DFT results

- SiH2I2* → SiHI2* + H* on Co/Si-terminated CoSi(100) with 1.9 Cp/nm² preadsorbed, 1.56 nm² of surface per periodic cell: RPBE//rev-vdW-DF2 (remark: the clean surface's cell may differ in width; the clean surface's value is doubtful) energy of the transition state less that on the clean surface, both relative to the gas -0.05 eV
- Si2H6* → SiH3SiH2* + H* on Si-terminated IrSi(011) (b < a < c) with 5.1 F nm⁻² preadsorbed, 1.57 nm² of surface per periodic cell: RPBE//rev-vdW-DF2 (remark: the clean surface's value is doubtful) energy of the transition state less that on the clean surface, both relative to the gas -0.19 eV
- reaction Ti(N(CH3)2)2Cl2* → Ti(N(CH3)2)Cl2* + N(CH3)2* on Si-terminated C54-TiSi2(111) precovered with 5.1 I per nm², 1.36 nm² of surface per periodic cell: rev-vdW-DF2 (remark: this method missed its lab check on clean surfaces' barriers; the surface itself rearranges; only an estimate, as no saddle converged; it binds differently on the clean surface) energy of the transition state less that on the clean surface, both relative to the gas 1.66 eV
- the reaction RhCp(CO)2* → Rh(CO)2* + (Cp)* on Rh(111) precovered with 7.6 CO per nm², 1.57 nm² cell: rev-vdW-DF2 (remark: this method missed its lab check on clean surfaces' barriers; DFT didn't follow the whole path; the clean surface's value is doubtful; it binds differently on the clean surface) energy of the transition state less that on the clean surface, both relative to the gas 1.40 eV
- reaction Ir(MeCp)(cod)* + O* → Ir(cyclo[C(CH2)CHCHCHCH])(cod)* + OH* on Ir(111) precovered with 5.0 O per nm², 1.61 nm² cell, cod: 1,5-cyclooctadiene: optB88-vdW//rev-vdW-DF2 (remark: the same calculation in rev-vdW-DF2 missed its lab check on clean surfaces' barriers; the clean surface's cell may differ in width) energy of the transition state less that on the clean surface, both relative to the gas 0.29 eV
- cleavage of N2H4* to 2 NH2* on Ru(10-15) at 1.8 EtCp nm⁻² precoverage, 1.69 nm² of surface per periodic cell: optB88-vdW//rev-vdW-DF2 (remark: the same calculation in rev-vdW-DF2 missed its lab check on clean surfaces' barriers; the clean surface's cell may differ in width) energy of the transition state less that on the clean surface, both relative to the gas 0.47 eV
- AlH(CH3)2* → AlH(CH3)* + CH3* step on a mixed Al/Sc-terminated Al3Sc(111) slab carrying 5.2 co-adsorbed I per nm², 1.16 nm² of surface per periodic cell: RPBE//rev-vdW-DF2 (remark: only an estimate, as no saddle converged; it binds differently on the clean surface) energy of the transition state less that on the clean surface, both relative to the gas 1.31 eV
- reaction SiHCl3* → SiHCl2* + Cl* on Si-terminated tetragonal MoSi2(112) precovered with 3.6 (Cp) per nm², 1.65 nm² of surface per periodic cell: rev-vdW-DF2 (remark: this method missed its lab check on clean surfaces' barriers; the barrier may be too high, as the path starts above the reactants' lowest state; the layer rearranges into a higher form than its reference, and a lower one may exist; the search may have missed a lower arrangement of the layer; DFT didn't follow the whole path; the clean surface's cell may differ in width) energy of the transition state less that on the clean surface, both relative to the gas 1.30 eV
- decomposition HCOOH* → HCO* + OH* at 2.3 (EtCp) nm⁻² precoverage on Mo(110), 1.75 nm² of surface per periodic cell: rev-vdW-DF2 (remark: this method missed its lab check on clean surfaces' barriers; the clean surface's cell may differ in width) energy of the transition state less that on the clean surface, both relative to the gas 0.32 eV
- reaction NiCp(NO)* → Ni(NO)* + (Cp)* on Al/Ni-terminated NiAl(110) precovered with 22.4 Ni per nm², 0.94 nm² of surface per periodic cell: r2SCAN+rVV10//rev-vdW-DF2 (remark: the same calculation in rev-vdW-DF2 missed its lab check on clean surfaces' barriers; the surface itself rearranges; may include the slab's own magnetism; the layer rearranges into a higher form than its reference, and a lower one may exist; the clean surface was searched harder than the layer; only an estimate, as no saddle converged; it binds differently on the clean surface) energy of the transition state less that on the clean surface, both relative to the gas -2.56 eV
- the reaction SiH2I2* → SiH2I* + I* on Ru/Si-terminated CsCl-type RuSi(110) precovered with 14.4 Si per nm², 0.97 nm² cell: r2SCAN+rVV10//rev-vdW-DF2 (remark: the same calculation in rev-vdW-DF2 missed its lab check on clean surfaces' barriers; it binds differently on the clean surface; the clean surface's value is doubtful) energy of the transition state less that on the clean surface, both relative to the gas 2.12 eV
- the reaction Ti(CH3)Cl3* → TiCl3* + CH3* on Al-terminated γ-TiAl(110) precovered with 6.6 C2H5 per nm², 1.37 nm² cell: r2SCAN+rVV10//rev-vdW-DF2 (remark: the same calculation in rev-vdW-DF2 missed its lab check on clean surfaces' barriers; the barrier may be far too high, as the path may not begin at the reactant's lowest pose; the surface itself rearranges; the energy of spin polarization is rev-vdW-DF2's; the layer rearranges into a higher form than its reference, and a lower one may exist; may include a further rebuilding of the surface; the slab's lower magnetic state isn't used; it binds differently on the clean surface) energy of the transition state less that on the clean surface, both relative to the gas 4.17 eV
- surface reaction MoOCl4_ad → MoCl4_ad + O_ad on Si-terminated Mo3Si(110) in the presence of 7.4 coadsorbed Cl per nm², 1.35 nm² of surface per periodic cell: rev-vdW-DF2 (remark: this method missed its lab check on clean surfaces' barriers; the layer rearranges into a higher form than its reference, and a lower one may exist; it binds differently on the clean surface) energy of the transition state less that on the clean surface, both relative to the gas 3.11 eV
- reaction Ru(Me-amd)2(CO)2* → Ru(Me-amd)(CO)2* + Me-amd* on Al-terminated RuAl(100) precovered with 14.9 Al per nm², 1.61 nm² cell, Me-amd: N,N'-dimethylacetamidinate: r2SCAN+rVV10//rev-vdW-DF2 (remark: the same calculation in rev-vdW-DF2 missed its lab check on clean surfaces' barriers; the surface itself rearranges; the layer is metastable; the clean surface was searched harder than the layer; DFT didn't follow the whole path; it binds differently on the clean surface; the clean surface's value is doubtful) energy of the transition state less that on the clean surface, both relative to the gas -0.71 eV
- reaction Ni(CH2CHCH2)(Cp)* → Ni(CH2CCH2)(Cp)* + H* on Si-terminated NiSi2(111) precovered with 7.8 Cl per nm², 1.15 nm² of surface per periodic cell: r2SCAN+rVV10//rev-vdW-DF2 (remark: the same calculation in rev-vdW-DF2 missed its lab check on clean surfaces' barriers; the surface itself rearranges; the layer rearranges into a higher form than its reference, and a lower one may exist; it binds differently on the clean surface; the clean surface's value is doubtful) energy of the transition state less that on the clean surface, both relative to the gas 3.18 eV
- hydrogen transfer to the surface (SiH3N(CH3)2* → SiH2N(CH3)2* + H*) on tetragonal WSi2(112) with Si termination and an initial Si adatom density of 14.5 nm⁻², 1.24 nm² of surface per periodic cell: optB88-vdW//rev-vdW-DF2 (remark: the same calculation in rev-vdW-DF2 missed its lab check on clean surfaces' barriers; the search may have missed a lower arrangement of the layer; it binds differently on the clean surface) energy of the transition state less that on the clean surface, both relative to the gas 0.51 eV
- SiH4* → SiH3* + H* on Si-terminated PtSi(011) (b < a < c) with 10.1 F nm⁻² preadsorbed, 1.58 nm² of surface per periodic cell: r2SCAN+rVV10//rev-vdW-DF2 (remark: the same calculation in rev-vdW-DF2 missed its lab check on clean surfaces' barriers; the layer has a lower arrangement that the search missed; the surface itself rearranges; counts from the reactant's rearranged layer; the top may be too high, as its layer is in a higher form than the reactant's; may include a further rebuilding of the surface; the barrier may be too low, as DFT didn't follow the whole path; it binds differently on the clean surface) energy of the transition state less that on the clean surface, both relative to the gas 0.61 eV
- reaction Co(iPr-dad)2* → Co(iPr-dad)* + iPr-dad* on Si-terminated CoSi2(111) precovered with 16.1 Si per nm², 1.49 nm² cell, iPr-dad: 1,4-diisopropyl-1,4-diazabutadiene: rev-vdW-DF2 (remark: this method missed its lab check on clean surfaces' barriers; the surface itself rearranges; only an estimate, as no saddle converged; it binds differently on the clean surface) energy of the transition state less that on the clean surface, both relative to the gas 0.87 eV
- surface reaction CH3_ad → CH2_ad + H_ad on Al-terminated Al3Ti(110) in the presence of 12.1 coadsorbed C per nm², 1.4 nm² of surface per periodic cell: RPBE//rev-vdW-DF2 (remark: the layer has a lower arrangement that the search missed; the surface itself rearranges; counts from the reactant's rearranged layer; the search may have missed a lower arrangement of the layer; may include a further rebuilding of the surface) energy of the transition state less that on the clean surface, both relative to the gas -0.53 eV
- Si3H8(ads) → SiH3SiH2(ads) + SiH3(ads) on TaSi2(10-12) (Si termination, Br precoverage 7.9 nm⁻²), 1.53 nm² of surface per periodic cell: rev-vdW-DF2 (remark: this method missed its lab check on clean surfaces' barriers; the layer has a lower arrangement that the search missed; the surface itself rearranges; the layer rearranges into a higher form than its reference, and a lower one may exist; may include a further rebuilding of the surface; only an estimate, as no saddle converged; it binds differently on the clean surface; the clean surface's value is doubtful) energy of the transition state less that on the clean surface, both relative to the gas 3.42 eV
- reaction Ni(CH2CHCH2)(Cp)* → Ni(CH2CHCH)(Cp)* + H* on Ni-terminated δ-Ni2Si(100) (axes b < a < c) precovered with 22.9 Ni per nm², 1.05 nm² of surface per periodic cell: RPBE//rev-vdW-DF2 (remark: the barrier may be too high, as the path starts above the reactants' lowest state; the program warned about an electronic state; it binds differently on the clean surface) energy of the transition state less that on the clean surface, both relative to the gas -0.33 eV
- decomposition of SiH3Cl* to SiH3* + Cl* on Ni/Si-terminated NiSi(111) preloaded with 6.9 Cl/nm², 1.16 nm² of surface per periodic cell: RPBE//rev-vdW-DF2 (remark: the surface itself rearranges; the layer rearranges into a higher form than its reference, and a lower one may exist; the clean surface was searched harder than the layer; DFT didn't follow the whole path; it binds differently on the clean surface) energy of the transition state less that on the clean surface, both relative to the gas 1.67 eV